At the PBE0-D3(BJ)//ωB97X-D3(BJ) level, the gas-phase dissociative ionization e⁻ + AlH(NHtBu) → Al(NHtBu) + H⁺ + 2 e⁻ (remark: not checked against measurements) shows a thermochemical threshold at 0 K of 15.45 eV. At the r2SCAN + Boltzmann transport with a constant mean free path level, orthorhombic La2Ni2Zn [Immm, no. 71] (crystal structure from r²SCAN, cell edges a, b, c in order of increasing length) (remark: this method missed its lab check; the bands' parts of the mean Hall coefficient nearly cancel, so unequal scattering could change even its sign) shows a n_H(295 K) from the magnitude of the mean Hall coefficient of 11.1 ×10²² cm⁻³ and a carrier Hall mobility normalised to a mean free path of 1 nm at 295 K of 0.355 cm² V⁻¹ s⁻¹. At the r2SCAN+rVV10 on rev-vdW-DF2 geometries level, an ordered monolayer of the alcohol C4H10O (R-OH → RO* + ½ H2, R = butyl) on bare Ru(0001) (3.97 molecules per nm², 1 per cell) (remark: not checked against measurements) shows a ΔE_rxn per molecule (vs uncoated surface + gas, negative if favourable) of -1.13 eV and a work function of the unfunctionalized surface of 5.17 eV. At the HSE06//r2SCAN+rVV10 level, rearranged fluorinated wurtzite-type ZnO(10-10) with surface F, after 2-for-1 replacement of oxygen by fluorine (1.5 O replaced per nm²) (1.34 nm² surface cell) (remark: a rebuilt layer, which a real surface needn't reach) shows a HOMO level of the slab's upper half relative to vacuum of -8.73 eV and a lowest unoccupied eigenvalue of the upper half of the slab, aligned to the vacuum level of -5.61 eV. At the LAK on r2SCAN geometries level, an In atom (bonded to 5 O; 2.79 Å from the defect) at interstitial H (charge -1; as a hydroxyl; nearest metals In at 2.4 Å, Zn at 2.6 Å, In at 2.8 Å, In at 2.8 Å and In at 3.1 Å) in a-In–Ga–Zn–O with cation ratio In:Ga:Zn = 4:1:1 (remark: such values missed their lab check, which had only other elements; a learned potential made the glass; metals trap two of the electrons, and in HSE06 such forms are almost never as stable as charge +1; includes a lasting rearrangement of the glass) shows a ¹¹⁵In quadrupolar coupling constant C_Q of -175 MHz. According to HSE06 (partly with r2SCAN force constants) + T-matrix and Boltzmann transport, an Ag_i center in silicon (q = +1, defect density 1×10²⁰ cm⁻³, without phonon-carrier scattering) (remark: the same calculation in r2SCAN missed its lab check on dopants that give free carriers) has a κ_L (300 K, massless defect, IFC perturbation only) of 126 W/(m·K). At the HSE06-D3(BJ)//r2SCAN+rVV10 level, the etch step (*C)3Si(OH) + HF(g) + H2O(g) → (*C)3SiF + H2O(g) + H2O(g) (HF replacing OH, with H2O as the proton's relay) on 4H-SiC(0001), with one OH on each top Si atom (0.98 nm² cell) (remark: not checked against measurements; on the hexagonally stacked one of this polytype's two terraces) shows a co-adsorption energy of the two reactant molecules (negative if bound) of -0.95 eV, an E_rxn (non-interacting products minus non-interacting reactants) of -0.10 eV, an energy of the adsorbed products relative to the separated reactants of -1.12 eV and a total desorption energy of the two gaseous products of 1.02 eV. According to r2SCAN meta-GGA, a regular Si-Si bond with added O near the interface of Si4O5N2 on Si(001) (1.0 Å from interface 1 on the Si side) (remark: one site in one model; not checked against measurements) has an E_b(O) at constant q = 0 (vs. free O atom, E_b > 0 means bound) of 7.56 eV, an E_bind (isolated O atom reference, E_F = E_VBM(Si), > 0 if bound) of 7.56 eV, an E_b vs. free O atom (E_F at Si midgap, positive if bound) of 7.56 eV and a binding energy E_b with respect to a free O atom (E_F at the Si CBM, E_b > 0 if bound) of 7.56 eV. According to PBE0-D3(BJ), the gas-phase reaction [Ga(SH)3]2 → 2 Ga(SH)3 (remark: not checked against measurements) has an enthalpy change of dissociation at 298 K of 100.2 kJ/mol and a reaction entropy change at 298 K, 1 bar of 170 J/(mol K). According to LAK on r2SCAN geometries, an O vacancy (charge +1; the missing O was bonded to 1 In, 1 Ga and 1 Zn; nearest metals In at 1.9 Å, Zn at 2.2 Å, Ga at 2.8 Å, Zn at 3.1 Å and Zn at 3.3 Å) in a-In–Ga–Zn–O with cation ratio In:Ga:Zn = 1:1:4 (remark: not checked against measurements; a learned potential made the glass; it may ionize in a larger cell; this form is never the stable one in HSE06) has a root-mean-square width of the entire electron spin resonance spectrum arising from indium, gallium and hydrogen hyperfine interactions of 412.3 mT, a residual In, Ga and H hyperfine-induced ESR width without the dominant nucleus (SD of the full spectrum about its centre) of 16.1 mT and a spin-density participation ratio normalised to a cell of about 160 atoms of 0.055. At the r2SCAN+rVV10 level, antipolar Pbca Hf0.5Zr0.5O2 co-doped with 6.25% Y on the cation sublattice and 3.12% F on the anion sublattice (fully relaxed Hf15Zr15Y2O62F2 supercell, one special quasi-random structure) (remark: not checked against measurements) shows a min(a_pc, b_pc, c_pc) of 5.030 Å, an intermediate pseudocubic lattice parameter of 5.091 Å and a longest pseudocubic lattice constant of 5.256 Å. According to r2SCAN+rVV10//rev-vdW-DF2, the decomposition of surface-bound MoO2Cl2 to surface-bound MoOCl2 and O on Mo(110) with 23.2 coadsorbed B atoms per nm² (surface cell area 1.12 nm²) (remark: the same calculation in rev-vdW-DF2 missed its lab check on clean surfaces' barriers) has an energy barrier for the surface reaction from the adsorbed initial state of 0.44 eV, an apparent activation barrier, referenced to the gas-phase reactant of -1.48 eV and a ΔE_TS relative to the clean surface (gas-phase reference for both) of 3.73 eV. According to B2GP-PLYP-D3(BJ)//ωB97X-D3(BJ), the gas-phase ion-pair formation e⁻ + Te(NH2) → Te⁺ + NH2⁻ + e⁻ (remark: not checked against measurements) has a thermochemical threshold at 0 K of 10.43 eV. According to LDA on r2SCAN+rVV10 geometries, a free-standing (100) film of 6 cation layers cut from polar orthorhombic (Pca21) HfO2 (polar axis c, with 2 × (O replaced by NH) on each face per 25 Å² cell) (remark: not checked against measurements; sensitive to the arrangement of H) has an abs. face-to-face vacuum-level offset of 0.00 eV. At the transition-state theory on CCSD(T)//PBE0-D3(BJ) level, the gas-phase reaction Ir(EtCp)(C2H4)2 + NH3 → Ir(NH2)(C2H4)2 + EtCpH (remark: not checked against measurements; the saddle lies below the separated products; the barrier from the reactants' complex may be much higher) shows a common logarithm of the pseudo-unimolecular rate constant in s⁻¹ at 200 °C with the co-reactant at 100 Pa of -16.7, a common logarithm of the pseudo-unimolecular rate constant in s⁻¹ at 300 °C with the co-reactant at 100 Pa of -13.5 and a common logarithm of the pseudo-unimolecular rate constant in s⁻¹ at 400 °C with the co-reactant at 100 Pa of -11.2. At the GGA-PBEsol level, polar orthorhombic (space group No. 29) ZrO2 co-substituted with Gd (3.12% of cation sites) and Ga (3.12% of cation sites) plus compensating O-site vacancies (1.56% of O sites) (no applied stress, Zr30GdGaO63 quasirandom supercell (one configuration), homogeneous reversal via polar-spacer layer interchange) (remark: the same calculation in r2SCAN+rVV10 missed its lab check; real films switch at far lower fields) shows a theoretical intrinsic coercivity from the steepest slope of the polarization-reversal path, forward of 6.6 MV/cm and an intrinsic coercive field from the maximum slope of the switching path, backward of 5.6 MV/cm. According to r2SCAN meta-GGA, fcc Cu symmetric tilt Σ5 (210)/[001] GB with In solute (substitutional at a Cu site 2.6 Å from the GB plane, one solute per 0.86 nm²) (remark: this method missed its lab check) has an E_seg vs. substitutional solute in bulk Cu (E_seg < 0: segregation favored) of -0.14 eV. According to transition-state theory on optB88-vdW//r2SCAN+rVV10, the reaction O-H* + MoF6 → O-MoF5* + HF on H/O/TiN(111) with a full O layer on the next-layer N sites and an H:O ratio of 1:3, H sitting on O (lateral cell area 0.93 nm², under 10 Pa of gas) (remark: r2SCAN+rVV10 missed its lab check on sticking probabilities; includes a rearrangement of the surface) has an Arrhenius activation energy of the surface reaction starting from the adsorbed state at 250 °C of 1.11 eV and a log10 of the forward rate constant from the adsorbed state (s⁻¹) at 250 °C of 0.8. At the r2SCAN + harmonic transition-state theory level, O-vacancy defect near the interface of an amorphous HfO2 film on amorphous InGaZnO4 (1.9 Å into the amorphous HfO2 from interface 1, total charge +2, reaction: H in the O vacancy + H on a nearby anion → the vacancy + H2) (remark: one path at one site in one model; the reactants have a lower arrangement; only H's modes are counted; no tunnelling; not checked against measurements) shows a k_f,H/k_f,D at 125 °C of 4.0 and a k_f,H/k_f,D at 400 °C of 2.4. According to r2SCAN meta-GGA, a Ga atom (bonded to 4 O; 3.50 Å from the defect) at an O vacancy (charge +2; the missing O was bonded to 3 In; nearest metals In at 2.3 Å, In at 2.5 Å, In at 2.7 Å, In at 3.2 Å and Ga at 3.5 Å) in amorphous InGaZnO4 (cooled at 270 K/ps) (remark: not checked against measurements; a learned potential made the glass; without the cell's charged background, about 0.2 eV higher per unit of positive charge; with the core hole its sign may differ) has an initial-state Ga 1s binding energy relative to the average for gallium in the defect-free film of 0.11 eV and a Ga 1s binding energy shift in the initial-state approximation, relative to the same atom without the defect of -0.06 eV. At the ωB97X-D3(BJ) level, gaseous WCl4(NH2)⁻ (triplet, anion of: amidotetrachlorotungsten) shows a distance from the W centre to the nearest ligand Cl atom of 2.316 Å, a center-to-ligand d_max(W–Cl) of 2.406 Å, a W–N distance of 1.912 Å, a minimum Cl-W-Cl angle of 91 °, a largest angle subtended at W by two Cl atoms of 174 ° and a minimum bond angle θ(Cl–W–N) of 87 °. At the r2SCAN meta-GGA level, a Zr_Ga center in gallium(III) nitride (defect charge of +1) (remark: such values missed their lab check) shows an initial-state N 1s core-level binding energy shift relative to the pristine crystal, averaged over 3 atoms at 2.1 Å from the defect center (lower value of 2 inequivalent site types at that distance) of 0.32 eV, an initial-state N 1s core-level binding energy shift relative to the pristine crystal for an atom 2.1 Å from the defect center (higher value of 2 inequivalent site types at that distance) of 0.40 eV and an initial-state ΔBE(N 1s) vs. defect-free crystal (single atom at r = 3.1 Å from defect center) of 0.58 eV. At the r2SCAN meta-GGA level, a Ga atom (bonded to 4 O; 3.18 Å from the defect) at interstitial H (charge -1; as a hydroxyl; nearest metals Zn at 2.5 Å, Zn at 2.5 Å, Zn at 2.5 Å, Ga at 3.2 Å and Ga at 3.2 Å) in a-In–Ga–Zn–O with cation ratio In:Ga:Zn = 1:2:1 (remark: such values missed their lab check; a learned potential made the glass; metals trap two of the electrons, and in HSE06 such forms are almost never as stable as charge +1; includes a lasting rearrangement of the glass) shows a ⁷¹Ga quadrupole coupling constant (C_Q) of 14.6 MHz and an electric field gradient asymmetry parameter of 0.31. According to transition-state theory on rev-vdW-DF2//r2SCAN+rVV10, the reaction O-[C4H12NSi]* + CoCp2 → O-Co(C5H5)* + [C4H12NSi]C5H5 (CoCp2 = bis(cyclopentadienyl)cobalt) at a full inhibitor layer of bis(dimethylamino)dimethylsilane (bound by SiMe2(NMe2)2 + H* → SiC4H12N* + C2H7N; 0.7 per nm²) on methyl-functionalized amorphous SiO2 (model of SiOCH) with 2.8 Si-CH3/nm² and 1.4 OH/nm² (lateral cell area 1.45 nm², under 10 Pa of gas) (remark: not checked against measurements; from a constrained structure, not a true saddle; one patch of a glass that a learned potential made; the final products' energy is unknown; the slab may have a lower form; with estimated vibrations) has a log10 of the net rate per site in s⁻¹ at 150 °C, ignoring competing reactions of -46.7, a log10 of the net rate per site in s⁻¹ at 250 °C, ignoring competing reactions of -37.8 and a log10 of the net rate per site in s⁻¹ at 350 °C, ignoring competing reactions of -31.8.